Q: What does r2SCAN give for PbGaO(BO3) (Pnma, orthorhombic)?
A: The mean electron mass is 0.86 electron masses.